Calculated properties

- spinel CoRh$_{2}$S$_{4}$: r2SCAN meta-GGA mass density 5.51 g/cm^3, ΔE vs. competing phases -18 meV/atom, cohesive energy per atom 4.53 eV atom⁻¹
- CaSmGa (space group Pnma): r2SCAN meta-GGA mass density 5.33 g/cm^3, ΔE vs. competing phases -26 meV/atom, DOS at E$_{F}$ 0.10 per eV per atom
- orthorhombic Na$_{2}$O$_{2}$Pd (space group Immm): r2SCAN meta-GGA mass density 4.55 g/cm^3, ΔE vs. competing phases -78 meV/atom, cohesive energy per atom 3.62 eV atom⁻¹ [measured: Na2O2Pd (orthorhombic): density 4.6 g/cm³ (X-ray density, X-ray diffraction)]
- TbThNi2 (space group Amm2): r2SCAN meta-GGA mass density 10.25 g/cm^3, ΔE vs. competing phases -17 meV/atom, DOS at E$_{F}$ 0.88 per eV per atom